r²SCAN predicts that Sc5TaC4 (C2/m) has a stiffness coefficient c46 of -4.4 GPa.